Simulation summary

DFT-LDA predicts that Zn5SeTe4 (Cm) has an electron effective mass m* of 0.08 m₀.

DFT-LDA gives C12H4F4Br2O2 (P-1) (remark: doubtful) an electron effective mass m* of 2.17 m₀.

DFT-LDA predicts that Na2InBiBr6 (R3) has an electron effective mass m* of 1.07 m₀.

HISS predicts that α-O (under 3 GPa pressure) has an electron effective mass m* of 1.46 m₀.